Simulation summary

Q: What does r²SCAN ΔSCF on r²SCAN+rVV10 geometries give for a surface Hf atom (bonded to 5 O, and to F and C of the adsorbate; 1.4 Å below the adsorbate-free surface's top heavy atom) beside reacted hexafluorobutadiene (split into C4F4 (on Hf and O) and 2 × F (on Hf)) on bare monoclinic HfO2(001) (coverage 0.95 per nm²) (remark: its lab check passed, but had no case like this; the surface is metastable, as it has a lower form; its calibration, in a metal, may not carry over; other products may be lower; less sure for a transition metal in a compound)?
A: The core-level Hf 4f7/2 binding energy (from the vacuum level of the adsorbate-free surface, calibrated to one measured line) is 22.39 eV.